Simulation summary

Task: estimate the r2SCAN result for interstitial Cu adjacent to Hf-site La in monoclinic hafnium(IV) oxide (space group P2₁/c, #14) (total spin moment of 1 μB in the -1 charge state and 0 μB in the -2 charge state) (remark: one charge is never the lowest (negative U); such barriers missed their lab check, and real ones can be far lower).
Answer: classical capture barrier from the configuration-coordinate curves (electron capture at charge -1) 0.03 eV and Marcus capture barrier (electron capture at charge -1) 0.03 eV

Task: estimate the r2SCAN result for S on C's site next to interstitial N in 4H-SiC (space group P63mc) (on the hexagonal site of C, net spin 0 μB at charge +1 and 1 μB at charge 0, in a metastable form at charge 0) (remark: one charge is never the lowest (negative U); such barriers missed their lab check, and real ones can be far lower).
Answer: classical capture barrier from the configuration-coordinate curves (hole capture at charge 0) 1.41 eV